Calculated properties

crystal & case & theory & remark & pairing energy (energy released on pairing) for Al$_\text{Hf}^{+}$ + Ta$_\text{Hf}^{+}$ -> (Al$_\text{Hf}$-Ta$_\text{Hf}$)$^{2+}$ [eV] \\
\hline
m-HfO$_{2}$ & Al$_\text{Hf}$-Ta$_\text{Hf}$ & HSE06 & the host may rearrange around Al_Hf–Ta_Hf(+2); the host may rearrange around Al_Hf(+1) & -0.07 \\